Computed values

When ordered Si₀.₅Ge₀.₅ (P6₃/mmc, no. 194) is calculated with GGA-PBEsol, the density of states within about 0.2 eV of the Fermi level is 0.363 states/eV per atom.
When ordered PdGe₀.₅Si₀.₅ (P4mm, no. 99) (shear strain of +1.5% between the [110] and [001] directions) is calculated with r²SCAN, the density of states within about 0.2 eV of the Fermi level is 0.225 states/eV per atom, the mean Fermi velocity is 7.881 10⁵ m/s, the energy relative to the unstrained cell is 0.762 meV/atom and the shear stress is 1.063 GPa.
We ran GGA-PBE on Hg (R3̄m, no. 166) and found that its density of states within about 0.2 eV of the Fermi level is 0.260 states/eV per atom, its mean Fermi velocity is 10.61 10⁵ m/s, its elastic constant C11 is 14.53 GPa, its elastic constant C12 is 9.25 GPa, its elastic constant C13 is 11.50 GPa and its elastic constant C33 is 9.55 GPa.
We ran r²SCAN on Mo₂NbSe₄ (C2/m, no. 12) and found that its density of states within about 0.2 eV of the Fermi level is 0.495 states/eV per atom.
When Sn₄Pt (Ccce, no. 68) (-3.6% equibiaxial strain in (001)) is calculated with LDA, the density of states within about 0.2 eV of the Fermi level is 0.275 states/eV per atom, the energy relative to the unstrained cell is 32.19 meV/atom and the mean in-plane stress, positive in tension is -6.757 GPa.
We ran GGA-PBEsol on SrSnTi2Se6 (P4/mmm) (remark: doubtful) and found that its density of states within about 0.2 eV of the Fermi level is 0.396 states/eV per atom.
We ran r²SCAN on V3Co2NiSi3 (P3m1) (+1.6% uniaxial strain along [1-100], other dimensions held) (remark: doubtful: the cells may differ in a second way, such as a distortion that only some of them made, so their differences needn't come from the stated change) and found that its density of states within about 0.2 eV of the Fermi level is 0.228 states/eV per atom, its spin polarisation near the Fermi level is 84.88 %, its largest spin moment on one atom is 0.830 μB, its energy relative to the unstrained cell is 1.875 meV/atom and its uniaxial stress, positive in tension is 4.346 GPa.
We ran GGA-PBE on Co₆WTa (P6̄m2, no. 187) and found that its density of states within about 0.2 eV of the Fermi level is 1.019 states/eV per atom.
We ran GGA-PBEsol on hexagonal close-packed Al and found that its density of states within about 0.2 eV of the Fermi level is 0.420 states/eV per atom and its mean Fermi velocity is 14.66 10⁵ m/s.
When SnAgCoSb (Pmn2₁, no. 31) (lattice fixed to that of CoAgGaSb) is calculated with GGA-PBE, the density of states within about 0.2 eV of the Fermi level is 0.688 states/eV per atom.
When Co₆VTa (P6̄m2, no. 187) is calculated with WC, the density of states within about 0.2 eV of the Fermi level is 0.940 states/eV per atom.
When Au2BiSn (P-6m2) is calculated with GGA-PBEsol, the density of states within about 0.2 eV of the Fermi level is 0.451 states/eV per atom, the shear modulus (Hill average) is 21.33 GPa, the Young's modulus (Hill average) is 59.29 GPa, the elastic constant C11 is 108.9 GPa, the elastic constant C12 is 82.09 GPa and the elastic constant C13 is 68.34 GPa.